Task: estimate the AM05 result for orthorhombic ordered In2BiSe0.5S0.5 (F222, #22) (remark: doubtful: it includes the strain energy of another functional's geometry).
Answer: formation energy referenced to the I41/amd phases of In2BiSe and In2BiS 2.006 meV per atom